{"formula": "rhombohedral Rb4CdAsP", "sg": "R3m", "xc": "GGA-PBEsol", "elastic Debye temperature [K]": 141.2}